DFT results

formula; symmetry; system; functional; remark; result
baddeleyite-type hafnium oxide; -; S_O–Ta_Hf, charge 0, spin 1/2, on the O site with 3 Hf at a mean 2.08 Å, about C1 symmetry, nucleus: O with 1 Ta at 2.11 Å and 3 Hf at 2.15 to 2.24 Å, 2.11 Å from the atom with the most spin; r²SCAN on HSE06 geometries; -; "¹⁷O CQ 1.00 MHz; net spin within the atom's Voronoi cell 0.027 electrons"
α-quartz SiO2(10-10) with 7.6 vicinal silanols per 100 Å²; -; etch step (*O)3Si(OH) + H2O(g) + H2O(g) → (*O)2Si(OH)2 + *OH + H2O(g) (H2O breaking the Si-O back bond, with a second H2O as the proton's relay), 1.31 nm² surface cell; r²SCAN+rVV10; "this method missed its lab check on barriers; a better way to the gas may need less; a lower path may exist"; largest forward energy span between any two states of the reaction profile, including desorption 3.00 eV
wurtzite beryllium oxide; -; K_i defect; DD-RSH-CAM; "a lower state may be missing; the carriers may be the host's own; the host's gap may be too wide; the guest may have taken a host atom's site; this method missed its lab check"; "trap level Et − Ev (0/1+) 8.36 eV; trap depth Ec − Et (0/1+) 3.30 eV"
bilayer of GaSe-type Ga2SSe (Se-Ga-Ga-S from the bottom) on SnS2 in AbC BccB stacking; -; stacking listed bottom to top, anions in uppercase, layers strained to a common in-plane lattice constant; r²SCAN+rVV10; not checked against measurements; "energy relative to AbC AbbA stacking -1.78 meV per unit cell; distance from the top atomic plane of the lower layer to the bottom atomic plane of the upper layer 3.203 Å; out-of-plane potential difference (top minus bottom, in vacuum) -155.4 mV; in-plane rigid-layer mode frequency 16.0 1/cm; interlayer breathing mode of rigid layers 29.9 1/cm; sheet density of electrons donated by the lower layer to the upper layer -2.10 ×10¹² cm⁻²"
a shorted capacitor of tetragonal (P4mm) PbZr0.5Ti0.5O3 (001) between Rh-ended RhAl(001) electrodes; -; 16 cation planes thick, ending in (Zr,Ti)O2 below and PbO above, ordered alloy, CsCl-type RhAl strained to fit the film, abrupt single-domain model, at the bottom electrode; PBEsol with a finer k-mesh on r²SCAN+rVV10 geometries; "the same calculation in r2SCAN+rVV10 missed its lab check; the electrode is strained by up to 5.2%; a band edge is near the Fermi level in r2SCAN+rVV10, so carriers may spill into the film; includes any change in the interface's bonding"; Φn(P away from electrode) − Φn(P toward electrode) 1.43 eV
subsurface N interstitial in Ru(10-11); -; N coverage 4.5 atoms/nm² (3 per cell), most weakly bound atom at its most stable subsurface site within 2.15 Å of the surface, the rest staying adsorbed; r²SCAN+rVV10 on rescaled rev-vdW-DF2 geometries; the same calculation in rev-vdW-DF2 missed its lab check on pure metals; energy relative to adsorbed N 1.82 eV
clean Mo(110); -; "band of the symmetric Mo-C stretch of CH bonded to two C and Mo (mixed with the symmetric Mo-C stretch of CH bonded to two C and two Mo; one mode per cell) at the reacting site after the step C5H5* → C5H4* + H* (earlier: Cp is adsorbed alone), cell area 1.1 nm²"; DFT (PBEsol); "such values missed their lab check in r2SCAN+rVV10; the product may have lower forms"; harmonic vibrational wavenumber ν̃ 369 1/cm
C; Fd-3m; O on C's site next to a vacancy of C, net spin 3 μB at charge -1 and 2 μB at charge -2; HISS; "the spin is unsure; this method missed its lab check"; "trap level Et − Ev (2−/1−) 5.44 eV; trap depth Ec − Et (2−/1−) 0.58 eV"
amorphous 4:1:1 indium-gallium-zinc oxide; -; "O atom (bonded to 2 In and 1 Zn; 3.68 Å from the defect) at interstitial H (charge +1; as a hydroxyl; nearest metals In at 2.6 Å, In at 2.7 Å, In at 2.7 Å, In at 3.0 Å and In at 3.1 Å)"; r2SCAN meta-GGA; "not checked against measurements; a learned potential made the glass; without the cell's charged background, about 0.2 eV higher per unit of positive charge; with the core hole its sign may differ"; "initial-state O 1s binding energy relative to the average for oxygen in the defect-free film -0.53 eV; O 1s binding energy shift in the initial-state approximation, relative to the same atom without the defect 0.07 eV"
amorphous SiO2 on amorphous InGaZnO4; -; "O vacancy with added S (charge 0; 0.7 Å into the amorphous InGaZnO4 from the interface; nearest its centre are S at 0.0 Å, Si at 2.1 Å and Ga at 2.3 Å) in a stack"; PBEsol on HSE06 geometries; "atoms' shifts narrowly missed their lab check; one small model of the interface"; "initial-state contribution to the defect-induced Si 2p binding-energy shift of an atom 2.1 Å from the defect's center 0.11 eV; initial-state contribution to the defect-induced Ga 2p binding-energy shift of an atom 2.3 Å from the defect's center -0.02 eV; initial-state contribution to the defect-induced In 3d binding-energy shift of an atom 2.6 Å from the defect's center 0.10 eV; initial-state ΔBE(O 1s) due to the defect (single atom, lower ΔBE of 2 site types 3.0 Å from defect center) -0.04 eV; average initial-state O 1s BE shift due to the defect for the 4 atoms in the higher-valued of 2 groups 3.0 Å from its center 0.05 eV; initial-state ΔBE(O 1s) due to the defect (single atom, lower ΔBE of 2 site types 3.1 Å from defect center) -0.01 eV"
N2 adsorbed on Al/Ru-terminated RuAl(110); -; -; optB88-vdW//rev-vdW-DF2; the same calculation in rev-vdW-DF2 missed its lab check; "adsorption energy ΔE_ads (exothermic negative) -0.91 eV; E_f (vs. NH3(g), H2(g)) 0.64 eV"
Br substituted for one Si atom 5.1 Å below the Si-terminated C49-TiSi2(021) surface; -; lattice parameters a < c < b; rev-vdW-DF2; the real surface would probably be partly covered by its own adatoms; "height h of Br above the top atoms of the bare surface -5.01 Å; deviation of the bromine atom from the regular lattice position 0.08 Å; Br–Ti nearest-neighbour distance 2.65 Å; Br–Si nearest-neighbour distance 2.72 Å; partial charge on Br from Bader analysis -0.66 e; maximal displacement magnitude among host atoms 0.28 Å"
amorphous 2:1:3 indium-gallium-zinc oxide; -; "O atom (bonded to 1 In, 1 Ga and 1 Zn; 3.18 Å from the defect) at interstitial H (charge +1; as a hydroxyl; nearest metals Zn at 2.4 Å, In at 2.7 Å, In at 2.7 Å, Zn at 2.9 Å and Zn at 3.0 Å)"; LAK on r²SCAN geometries; "such values missed their lab check; a learned potential made the glass"; ¹⁷O NMR quadrupolar coupling parameter C_Q 4.05 MHz
Si dangling bond (backed by two Si and one O) with added O near the interface of SiO2 on Si0.75Ge0.25(001) strained to Si; -; at a depth of 0.8 Å in the Si0.75Ge0.25 from interface 2; r2SCAN meta-GGA; "one site in one model; the site was built around H, so may be tight; a lower structure may be missing; the passivant also bonds to other atoms; not checked against measurements"; "O binding energy at fixed charge state q = +1 (free-atom reference, positive = bound) 6.02 eV; O binding energy at fixed charge state q = 0 (free-atom reference, positive = bound) 6.26 eV; O binding energy at fixed charge state q = -1 (free-atom reference, positive = bound) 7.10 eV; energy released on binding a free O atom when EF lies at the top of the Si0.75Ge0.25 valence band 6.20 eV; energy cost of removing the bound O as a free atom with EF at mid-gap of Si0.75Ge0.25 6.49 eV; binding energy relative to an isolated O atom with the Fermi level at the conduction band minimum of Si0.75Ge0.25 (positive = bound) 6.78 eV"
amorphous In-Ga oxide (In:Ga = 1:2); -; "O atom (bonded to 3 In and 1 Ga; 2.70 Å from the defect) at an O vacancy holding one H (charge -1; as H on metal; the missing O was bonded to 3 In and 1 Ga; nearest metals Ga at 1.8 Å, In at 2.2 Å, In at 2.4 Å, In at 2.7 Å and Ga at 2.8 Å)"; HSE06 on r²SCAN geometries; "such values missed their lab check; a learned potential made the glass; metals trap two of the electrons, and in HSE06 such forms are almost never as stable as charge +1; includes a lasting rearrangement of the glass; the sign means little, as η is near 1"; ¹⁷O NMR quadrupolar coupling parameter C_Q -1.78 MHz
the aqueous conversion of [CeCl2(OH)(H2O)4]⁺ (pentagonal bipyramidal, singlet) to [CeCl2(OH)(H2O)3]⁺ (octahedral, singlet); -; balanced by liquid water; ωB97M-V/SMD//B3LYP-D4 with no outer waters; not checked against measurements; standard Gibbs energy change (ΔG°, 25 °C) 18.6 kJ/mol
Al2O3 on As-terminated In0.5Ga0.5As(001); -; "added O atom (bonded to 1 H at 0.97 Å, 1 Al at 1.83 Å and 1 As at 2.00 Å; 0.2 Å into the In0.5Ga0.5As from the interface) at an As dangling bond (backed by one Al, one Ga and one In) with added OH (charge 0; 0.6 Å into the In0.5Ga0.5As from the interface) in a stack"; PBEsol ΔSCF on HSE06 geometries; "atoms' shifts narrowly missed their lab check; one small model of the interface; the alloy is an ordered stand-in; includes this model's interface dipole"; "O 1s core-level shift with respect to the mean binding energy in the interior of a-Al2O3 without the defect 0.06 eV; O 1s initial-state shift with respect to the average binding energy in the interior of the amorphous Al2O3 without the defect 1.04 eV; O 1s final-state shift, referenced to the mean peak position in the interior of the pristine amorphous Al2O3 -0.98 eV"
sulfur-vacancy–fluorine complex near the interface of amorphous-HfO2-capped monolayer MoS2; -; at a depth of 1.5 Å in single-layer MoS2 from interface 1; HSE06+D3(BJ); "one site in one model; not checked against measurements"; "F binding energy at fixed charge state q = +1 (free-atom reference, positive = bound) 5.42 eV; F binding energy at fixed charge state q = 0 (free-atom reference, positive = bound) 4.33 eV; F binding energy at fixed charge state q = -2 (free-atom reference, positive = bound) 3.28 eV; Eb relative to an isolated F atom (positive if bound), EF at the valence-band maximum of monolayer MoS2 5.42 eV; binding energy (positive if bound) relative to a free F atom, Fermi level at mid-gap of monolayer MoS2 4.55 eV; E_bind (free F atom reference, >0 = bound), EF = E_CBM of single-layer MoS2 3.61 eV"
a regular O atom near the interface of amorphous Al2O3 on SnO(001); -; 2.6 Å into the amorphous Al2O3 from interface 2, total charge +1, reaction: O-H → H on another O, sought towards the channel's middle; HISS; "one path at one site in one model; not checked against measurements"; "forward reaction barrier 0.07 eV; back-reaction barrier, Eb,rev 1.28 eV; reaction energy (negative = exothermic) -1.21 eV"
clean InAs(001)(2×4)-β2; -; reaction SiH4(g) → SiH3* + H* (dissociative adsorption) at the two atoms of one dimer (bare As and bare As), dimer in the top layer, surface cell of 2.96 nm²; transition-state theory on rev-vdW-DF2//r²SCAN+rVV10; r2SCAN+rVV10 missed its lab check on barriers; "base-10 logarithm of the per-site rate (s⁻¹, per free site) of barrier crossing from the gas at 1 Torr and 400 °C -6.7; base-10 logarithm of the per-site rate (s⁻¹, per free site) of barrier crossing from the gas at 1 Torr and 550 °C -4.8; base-10 logarithm of the per-site rate (s⁻¹, per free site) of barrier crossing from the gas at 1 Torr and 700 °C -3.4; log10 of the surface reaction rate constant in s⁻¹, starting from the adsorbed state, at 400 °C 0.5; log10 of the surface reaction rate constant in s⁻¹, starting from the adsorbed state, at 550 °C 2.6"
clean Cu(100); -; "Ge atom (in GeH3; bonded to 3 H, and to 4 Cu of the surface) of reacted GeH4 (split into GeH3 (on Cu) and H (on Cu)), surface coverage 0.99 nm⁻²"; r²SCAN ΔSCF on r²SCAN+rVV10 geometries; "not checked against measurements; a 3p hole stands in for the 3d one; other products may be lower"; "XPS chemical shift of Ge 3d5/2 vs. Ge bonded to 4 H in GeH4(g) (adsorbate-free surface work function added) -2.67 eV; germanium 3d5/2 chemical shift (initial-state part, relative to germanium bonded to 4 H in GeH4 vapour, after adding the work function of the surface without adsorbates) 0.86 eV; final-state (FS) term of the Ge 3d5/2 CLS (ref. Ge bound to 4 H in GeH4 gas, adsorbate-free surface WF added) -3.53 eV"
clean Ni(111); -; ordered monolayer of the phosphonic acid C12H11O3P (R-PO(OH)2 → RPO3H* + ½ H2, R = biphenyl-4-yl), molecular coverage 3.21 nm⁻², 1 per periodic cell; rev-vdW-DF2; not checked against measurements; "per-molecule reaction energy ΔEr (from the uncoated surface and gaseous reactant, ΔEr < 0 favorable) -2.10 eV; ΔE_rxn per unit area (vs uncoated surface + gas, negative if exothermic) -6.7 eV/nm²; work function of the surface without the monolayer 5.37 eV"
Si(111), with one OH on each top Si atom; -; etch step (*Si)3Si(OH) + HF(g) + HF(g) → (*Si)2SiF(OH) + *SiH + HF(g) (HF breaking the Si-Si back bond, with a second HF as the proton's relay), 1.15 nm² cell; r²SCAN+rVV10; "not checked against measurements; a better way to the gas may need less"; E_des of the gaseous product 0.49 eV
AbC BaC-stacked ZrSSe on SnS2, with ZrSSe ordered S-Zr-Se from the bottom; -; stacking listed bottom to top, anions in uppercase, layers strained to a common in-plane lattice constant; rev-vdW-DF2 with spin-orbit coupling; not checked against measurements; "valence band maximum at the Γ point with respect to the top-surface vacuum level -5.860 eV; wavefunction weight on layer 1 from the bottom at the valence band edge Ev 0.00 %; wavefunction weight on layer 2 from the bottom at the valence band edge Ev 100 %; CBM at M vs. vacuum (top surface) -5.506 eV; layer 1 character of the conduction-band minimum (bottom layer = 1) 98 %; layer 2 character of the conduction-band minimum (bottom layer = 1) 2 %"
the reactant complex of the gas-phase ligand exchange Hf(N(CH3)2)3Cp + Zn(C2H5)2 → Hf(N(CH3)2)2(C2H5)Cp + Zn(N(CH3)2)(C2H5); -; singlet; ωB97X-D3(BJ); -; "Hf–N distance (bond broken in the reaction) 2.09 Å; Mayer bond order of the Hf–N bond broken in the reaction 0.83; Zn–C distance (bond broken in the reaction) 2.01 Å; Mayer bond order of the Zn–C bond broken in the reaction 0.97; r(Hf–C) for the bond made in the reaction 3.78 Å; Hf-C MBO (bond formed on reaction) 0.02"
clean W(110); -; band of the Mo-F stretch of F bonded to Mo (one mode per cell) at the reacting site after the step MoF6 → MoF5* + F*, cell area 1.1 nm²; r²SCAN+rVV10; "such values missed their lab check in r2SCAN+rVV10; the product may have lower forms"; harmonic vibrational wavenumber ν̃ 626 1/cm
H-covered Ge(110) surface, apart from the reacting sites; -; reaction SiF4(g) → SiF3* + F* (dissociative adsorption) at two bonded surface atoms (bare Ge and bare Ge), 1.36 nm² surface cell; r²SCAN+rVV10; -; "d(Si-Ge) of the new bond, product 2.37 Å; d(F-Ge) of the new bond, product 1.77 Å"
hydrogenated amorphous silicon carbonitride (SiCN:H) with 21% H (modelled as Si46N32C26H28); -; one HCl molecule, at one cell's bottleneck, in a ring of 10 Si, 6 C and 4 N atoms, centred 1.77 Å from the nearest atom of the undisturbed glass, closest contact H to H 1.42 Å; r²SCAN on r²SCAN+rVV10 geometries; "not checked against measurements; the glass is a bond-switching model; for the intact gas, which may also react with the glass"; gas permeation barrier, taken as the maximum insertion energy along the easiest path through the glass with respect to the free gas 1.13 eV
wurtzite AlN; P63mc; Mn on Al's site, net spin 3 μB at charge +1 and 4 μB at charge 0; HSE06 + one-dimensional multiphonon theory; "from an extrapolated curve; other routes probably dominate; such values missed their lab check badly, and real capture can be far faster"; "σp(T = 300 K) for direct multiphonon capture of a hole at a defect of charge 0 5.7e-19 cm²; σp(T = 150 K) for direct multiphonon capture of a hole at a defect of charge 0 7.1e-19 cm²; σp(T = 450 K) for direct multiphonon capture of a hole at a defect of charge 0 6e-19 cm²; hole trapping coefficient at 300 K via direct multiphonon emission, trap charge state 0 prior to capture 5.3e-12 cm³/s; activation energy of the hole capture cross section near 300 K for charge state 0 0.00 eV"
trinickel aluminide; Pm-3m; Al randomly substituted for Ni, starting from ferromagnetic order, with defects on 16% of nickel positions, or 12.0 out of 100 sites in the crystal; DFT (PBEsol); any ferromagnetism of this host is weak, and may not be real; density of states at the Fermi level 0.42 states/(eV atom)
Cu diffusion in bulk Rh; -; -; r2SCAN meta-GGA; this method missed its lab check; Qd, including any defect formation 3.44 eV
gaseous Cr(C2Me2)(CO)4; -; name: (2-butyne)tetracarbonylchromium; ωB97M-V without VV10//ωB97X-D3(BJ); not checked against measurements; static isotropic electronic polarizability α_iso 21.0 Å³